First-principles data

| crystal | symmetry | case | theory | calculated Eg [eV] |
|---|---|---|---|---|
| GdNi | Cmcm | -3.6% uniaxial strain along [001] | DFT (PBE) | 0.00 |
| VTiCN | R3m | +2.4% uniaxial strain along [0001], other dimensions held | r2SCAN meta-GGA | 0.00 |